## AgAu3Sn3 (R-3)
PBEsol results
ΔHf: -0.11 eV atom⁻¹

## Ag3Al (R-3m)
EAM (force field) results
volume per atom: 16.8 A^3/atom

## AlBa2 (I4/mmm), V_Al[0], 27 atoms/cell
PBEsol results
D(E) averaged from about 0.4 eV below to about 0.4 eV above EF: 0.961 states/eV per atom

## Co3Pt (I4/mmm), (100) facet, 3.6 Å slab
PBEsol results
specific surface energy: 2.64 J/m2